Within r2SCAN meta-GGA, interstitial Zn near the interface of amorphous HfO2 on amorphous InGaZn4O7 (3.9 Å into the amorphous InGaZn4O7 from interface 2, bonded to 4 O at charge +2, Fermi level at the VBM of amorphous InGaZn4O7, against hcp Zn) (remark: one site in one model; the defect moves or rebonds away from this site; not checked against measurements) is found to have a formation energy (charge +2) of -3.81 eV.
Within optB88-vdW//rev-vdW-DF2, CH2 adsorbed on Al-terminated D023-ZrAl3(110) (remark: the same calculation in rev-vdW-DF2 missed its lab check) is found to have a formation energy (against CH4(g) and H2(g)) of 0.31 eV.
NH2NH adsorbed on the MeCp-precovered Ru(0001) surface (1.9 MeCp/nm²) (in-plane cell area 1.59 nm²) was studied in rev-vdW-DF2 (remark: this method missed its lab check on clean surfaces), where its formation energy (against NH3(g) and H2(g)) equals 0.44 eV.
NH2NH* on Rh(211) at an acac precoverage of 1.7 nm⁻² (1.78 nm² cell, acac: acetylacetonate) was studied in RPBE//rev-vdW-DF2 (remark: the same calculation in rev-vdW-DF2 missed its lab check on clean surfaces), where its formation energy (against NH3(g) and H2(g)) equals 1.57 eV.